Calculated properties

| Crystal | System | Theory | Remark | Transition-state energy relative to that on the clean surface, both referenced to the gas phase [eV] |
|---|---|---|---|---|
| reaction Ir(cod)(Cp)* → Ir(cod)* + (Cp)* on Ir(111) precovered with 7.4 O per nm² | 1.61 nm² cell, cod: 1,5-cyclooctadiene | RPBE//rev-vdW-DF2 | DFT didn't follow the whole path; the clean surface's value is doubtful; it binds differently on the clean surface | 0.79 |
| dissociation of adsorbed CH3CH2OH into adsorbed CH3CHOH and H on Mo(110) with 1.7 preadsorbed ethylbenzene molecules per nm² | 1.75 nm² cell, PhEt: ethylbenzene | optB88-vdW//rev-vdW-DF2 | the same calculation in rev-vdW-DF2 missed its lab check on clean surfaces' barriers; the search may have missed a lower arrangement of the layer; the clean surface's cell may differ in width | 0.18 |
| reaction HCHO* → HCO* + H* on Ru(0001) precovered with 1.3 hfac per nm² | 1.59 nm² cell, hfac: hexafluoroacetylacetonate | rev-vdW-DF2 | this method missed its lab check on clean surfaces' barriers; the clean surface's cell may differ in width | -0.06 |
| BH3* dissociating to BH2* + H* on Rh(111) at 2.5 Me-amd/nm² | 1.57 nm² cell, Me-amd: N,N'-dimethylacetamidinate | r2SCAN+rVV10//rev-vdW-DF2 | the same calculation in rev-vdW-DF2 missed its lab check on clean surfaces' barriers; the slab's lower magnetic state isn't used; the clean surface's cell may differ in width | 0.07 |